When HfO2 (space group P42/nmc) (+4.5% shear strain between [001] and [110]) is calculated with WC, the theoretical band gap is 4.7 eV. Experiment gives unstrained HfO2 (phase not stated) a band gap of 5.65 eV (300 K).
We ran PBEsol on Sr2Pb2Mg2P2BiSb (space group Cm) and found that its formation energy is -0.6 eV per atom.
When Cl2PtS (space group P-1) (+1.2% biaxial strain in the (100) plane) is calculated with r2SCAN+rVV10, the theoretical smallest direct gap is 2.103 eV.
We ran TASK on NiRh3 (space group P63/mmc) (at 8 GPa) and found that its density of states within about 0.2 eV of the Fermi level is 0.953 states/eV per atom, its spin polarisation near the Fermi level is -26.12 % and its largest spin moment on one atom is 1.014 μB.
We ran HSE06 on ZnSiO3 (space group R3c) and found that its theoretical band gap is 5.8 eV.
We ran r2SCAN on Cd4MgS3Te2 (space group R3m) (-1.5% uniaxial strain along [0001]) and found that its energy relative to the unstrained cell is 1.326 meV/atom and its uniaxial stress, positive in tension is -0.897 GPa.
When a freestanding sheet of BiGeS4Sb is calculated with r2SCAN, the theoretical smallest direct gap is 0.617 eV.
When Pb2SSe3Zn2 (space group Cm) is calculated with MACE-MPA-0 (machine-learned potential), the lowest optical phonon at the zone centre (negative if imaginary) is 18.07 cm⁻¹.
We ran LDA on GeIrMoRe (space group F-43m) and found that its lowest optical phonon at the zone centre (negative if imaginary) is 120.3 cm⁻¹.
When cristobalite-type GeO2 (space group P41212) is calculated with PBEsol, the electron effective mass is 0.45 electron masses.
When Y2Hf3NbRh6 (space group I4mm) is calculated with r2SCAN, the formation energy is -0.8 eV per atom.
We ran MN15-L on SeTe (space group P1) and found that its theoretical band gap is 1.1 eV. In experiments on Se0.5Te0.5 (alloy, P3121), the optical gap is 0.75 eV (approximate, nominal composition, optical absorption).
When C18H14N2S4 (space group P21/c) (-0.5% biaxial strain in the (100) plane) is calculated with HSE06+D3(BJ), the theoretical band gap is 3.0 eV.
We ran SevenNet-l3i5+D3(BJ) (machine-learned potential) on H2AlCl5 (space group P1) and found that its lowest optical phonon at the zone centre (negative if imaginary) is 42.61 cm⁻¹.
When MnPd (space group P4/mmm) (+3% biaxial strain in the (001) plane) is calculated with PBEsol+SOC (remark: not the ground state), the magnetic moment is 2.2 μB per atom.
We ran PET-OMat-S (machine-learned potential) on CoRu7W2 (space group P3m1) (+2.25% shear strain between [1-100] and [0001]) and found that its energy relative to the unstrained cell is 2.624 meV/atom and its shear stress is 2.608 GPa.